| crystal | space group | method | result |
|---|---|---|---|
| Y2Zn2InAl | Cm | r2SCAN | 5p-projected electron count per In site in the occupied bands 2.8; barycentre of the filled part of the In 5p band referenced to the Fermi energy -2.34 eV; 3p-projected electron count per Al site in the occupied bands 2.7; barycentre of the filled part of the Al 3p band referenced to the Fermi energy -2.35 eV |
| C8H6F3NO | P-1 | r2SCAN+rVV10 | electron mass 20° off the [1−10] direction 1.4 mₑ; electron mass 25° off the [110] direction 2.3 mₑ; electron mass 11° off the [111] direction 8.5 mₑ |